crystal & method & remark & result \\
\hline
Cu(C$_2$H$_5$)* on Al/Cu-terminated η2-CuAl(001), Miller indices in the b < c < a setting & rev-vdW-DF2 & - & minimum bond length from adsorbed-species copper to surface aluminum 2.46 Å; shortest bond between an Cu atom of the adsorbate and an Cu atom of the surface 2.49 Å; minimum bond length from adsorbed-species carbon to surface aluminum 2.17 Å; intra-adsorbate Cu–C bond length 2.11 Å; maximum C–H bond distance in the adsorbate 1.12 Å; C–C bond length in the adsorbate 1.53 Å \\
Cu(CH3C(O)CHC(CH2)O)(P(CH3)3) adsorbed on Al/Cu-terminated θ-CuAl2(101) & rev-vdW-DF2 & some starts fell apart, so it may be short-lived & minimum bond length from adsorbed-species copper to surface aluminum 2.43 Å; shortest bond between an Cu atom of the adsorbate and an Cu atom of the surface 2.62 Å; minimum bond length from adsorbed-species carbon to surface aluminum 2.24 Å; minimum bond length from adsorbed-species oxygen to surface aluminum 1.86 Å; d$_{max}$(C-C) within the adsorbate 1.49 Å; intra-adsorbate Cu–O bond length 2.23 Å \\